First-principles data

Formula; Symmetry; System; Functional; Remark; (+1/0) charge transition level above the VBM at +1.5% hydrostatic volume change [eV]; (+1/0) charge transition level above the VBM at +2% biaxial strain in the (001) plane [eV]
β-Si3N4; P63/m; C on N's site next to interstitial O, in its lowest form at each charge; HSE06; "the supercell may bias an open shell's anisotropy; its two charges lie on unlike sites or axes; a charge isn't stable at this strain; not checked against measurements"; 1.445; 2.001